| crystal | method | remark | log10(k_des/s⁻¹) at 200 °C | log10(k_des/s⁻¹) at 300 °C | log10(k_des/s⁻¹) at 400 °C |
|---|---|---|---|---|---|
| SiCl₂F₂* on Si-terminated NbSi₂(101̄2) | detailed balance with unit sticking on rev-vdW-DF2 | this method missed its lab check on binding energies | 13.2 | 13.6 | 13.8 |
| CH₃CH₂CH₃/Al₃Sc(111) with mixed Al/Sc termination | detailed balance with unit sticking on optB88-vdW//rev-vdW-DF2 | the same calculation in rev-vdW-DF2 missed its lab check on binding energies | 11.0 | 11.6 | 12.1 |
| cyclic surface species cyclo[CH₂CH₂CH₂CHCH] on the mixed nickel/silicon-terminated NiSi(111) face | detailed balance with unit sticking on r2SCAN+rVV10//rev-vdW-DF2 | the same calculation in rev-vdW-DF2 missed its lab check on binding energies | -2.0 | 1.5 | 4.0 |
| CHCOH/Ru(101̄1) | detailed balance with unit sticking on rev-vdW-DF2 | this method missed its lab check on binding energies | -23.9 | -16.6 | -11.6 |
| WCl4 adsorbed on W(110) | detailed balance with unit sticking on r2SCAN+rVV10//rev-vdW-DF2 | the same calculation in rev-vdW-DF2 missed its lab check on binding energies | -40.1 | -29.9 | -22.8 |
| TaF₃* on Al-terminated Al₃Ta(110) | detailed balance with unit sticking on optB88-vdW//rev-vdW-DF2 | the same calculation in rev-vdW-DF2 missed its lab check on binding energies | -17.8 | -11.7 | -7.4 |
| CH₃I/CoAl(110) with mixed Al/Co termination | detailed balance with unit sticking on optB88-vdW//rev-vdW-DF2 | the same calculation in rev-vdW-DF2 missed its lab check on binding energies | 5.8 | 7.4 | 8.5 |
| cyclo[CH(SiCl₃)CHCHCHCH] ring adsorbed on Si-terminated IrSi(011) (b < a < c setting) | detailed balance with unit sticking on optB88-vdW//rev-vdW-DF2 | the same calculation in rev-vdW-DF2 missed its lab check on binding energies | 1.7 | 4.8 | 6.9 |